At the r²SCAN level, In2PSb (P1, #1) shows a computed largest eigenvalue gap in the neighborhood of the Fermi level of 0.289 eV and a computed energy gap between occupied and unoccupied states of 0.289 eV.